DFT results

With rev-vdW-DF2, we obtain for the step HCOOH* → CHOH* + O* on COD-precovered Ru(0001) (1.3 COD/nm²) (1.59 nm² cell, cod: 1,5-cyclooctadiene) (remark: this method missed its lab check on clean surfaces' barriers; the clean surface's cell may differ in width) a transition-state destabilisation relative to the clean surface, both energies referenced to the gas (positive = less stable) of 0.13 eV.
Calculations on the reaction Rh(C2H4)2(acac)* → Rh(CH3C(O)CHC(CH2)O)(C2H4)2* + H* on Rh(111) precovered with 10.2 O per nm² (1.57 nm² cell, acac: acetylacetonate) with optB88-vdW//rev-vdW-DF2 (remark: the same calculation in rev-vdW-DF2 missed its lab check on clean surfaces' barriers; it binds differently on the clean surface) yield a transition-state destabilisation relative to the clean surface, both energies referenced to the gas (positive = less stable) of 1.45 eV.
Calculations on the reaction Ir(cod)(Cp)* → Ir(cod)* + (Cp)* on Ir(211) precovered with 7.7 O per nm² (1.82 nm² cell, cod: 1,5-cyclooctadiene) with r2SCAN+rVV10//rev-vdW-DF2 (remark: the same calculation in rev-vdW-DF2 missed its lab check on clean surfaces' barriers; the clean surface's value is doubtful; the clean surface was searched harder than the layer; DFT didn't follow the whole path; it binds differently on the clean surface) yield a transition-state destabilisation relative to the clean surface, both energies referenced to the gas (positive = less stable) of 1.73 eV.
With optB88-vdW//rev-vdW-DF2, we obtain for the reaction Ni(tmeda)Cl2* → Ni(tmeda)Cl* + Cl* on Ni/Si-terminated NiSi(111) precovered with 5.2 Cl per nm² (1.54 nm² cell, tmeda: tetramethylethylenediamine) (remark: the same calculation in rev-vdW-DF2 missed its lab check on clean surfaces' barriers; the layer rearranges into a higher form than its reference, and a lower one may exist; the search may have missed a lower arrangement of the layer; it binds differently on the clean surface) a transition-state destabilisation relative to the clean surface, both energies referenced to the gas (positive = less stable) of 0.87 eV.
Calculations on the reaction Ti(CH3CH(CH3)O)4* → Ti(CH3CH(CH3)O)3* + CH3CH(CH3)O* on Si-terminated C54-TiSi2(111) precovered with 2.8 CH3CH(CH3)O per nm² (1.82 nm² cell) with RPBE//rev-vdW-DF2 (remark: the surface itself rearranges; the search may have missed a lower arrangement of the layer; it binds differently on the clean surface) yield a transition-state destabilisation relative to the clean surface, both energies referenced to the gas (positive = less stable) of 2.45 eV.
With RPBE//rev-vdW-DF2, we obtain for Cl loss from SiHCl₃* to give SiHCl₂* and Cl* on the Si-terminated (111) facet of CoSi₂ already carrying 5.4 Co adatoms per nm² (1.12 nm² cell) (remark: the program warned about an electronic state; DFT didn't follow the whole path; it binds differently on the clean surface) a transition-state destabilisation relative to the clean surface, both energies referenced to the gas (positive = less stable) of -1.13 eV.
Calculations on SiH₃CH₃* → CH₃* + SiH₃* on F-precovered, Si-terminated TaSi₂(10-12) (15.7 F/nm²) (1.53 nm² cell) with RPBE//rev-vdW-DF2 (remark: the layer has a lower arrangement that the search missed; the barrier may be too high, as the path starts above the reactants' lowest state; the surface itself rearranges; counts from the reactant's rearranged layer; the top may be too high, as its layer is in a higher form than the reactant's; the search may have missed a lower arrangement of the layer; may include a further rebuilding of the surface; the clean surface's value is doubtful) yield a transition-state destabilisation relative to the clean surface, both energies referenced to the gas (positive = less stable) of 1.48 eV.
Calculations on the decomposition of surface-bound (CH₃)₃CNH₂ to surface-bound CH₃C(CH₂)(CH₃)NH₂ and H on Mo(110) with 10.7 coadsorbed CO per nm² (1.12 nm² cell) with optB88-vdW//rev-vdW-DF2 (remark: the same calculation in rev-vdW-DF2 missed its lab check on clean surfaces' barriers; it binds differently on the clean surface) yield a transition-state destabilisation relative to the clean surface, both energies referenced to the gas (positive = less stable) of 1.18 eV.
Calculations on the reaction Mo((CH3)3CN)2(N(CH3)2)2* → Mo((CH3)3CN)2(N(CH3)2)* + N(CH3)2* on Si-terminated tetragonal MoSi2(112) precovered with 2.4 N(CH3)2 per nm² (1.65 nm² cell) with optB88-vdW//rev-vdW-DF2 (remark: the same calculation in rev-vdW-DF2 missed its lab check on clean surfaces' barriers; the surface itself rearranges; the layer rearranges into a higher form than its reference, and a lower one may exist; the clean surface was searched harder than the layer; it binds differently on the clean surface) yield a transition-state destabilisation relative to the clean surface, both energies referenced to the gas (positive = less stable) of 1.37 eV.
With r2SCAN+rVV10//rev-vdW-DF2, we obtain for dissociation of adsorbed SiH₂SiH₂ into 2 adsorbed SiH₂ on the Si-terminated Mo₃Si(110) surface precovered with 5.9 O per nm² (1.35 nm² cell) (remark: the same calculation in rev-vdW-DF2 missed its lab check on clean surfaces' barriers; the saddle has no imaginary mode on a rigid slab; the layer rearranges into a higher form than its reference, and a lower one may exist) a transition-state destabilisation relative to the clean surface, both energies referenced to the gas (positive = less stable) of -0.15 eV.
With optB88-vdW//rev-vdW-DF2, we obtain for the reaction Si2H6* + Cl* → SiH3SiH2* + HCl* on Ru/Si-terminated CsCl-type RuSi(110) precovered with 7.2 Cl per nm² (0.97 nm² cell) (remark: the same calculation in rev-vdW-DF2 missed its lab check on clean surfaces' barriers; the barrier may be far too high, as the path may not begin at the reactant's lowest pose; the layer rearranges into a higher form than its reference, and a lower one may exist; it binds differently on the clean surface) a transition-state destabilisation relative to the clean surface, both energies referenced to the gas (positive = less stable) of 1.84 eV.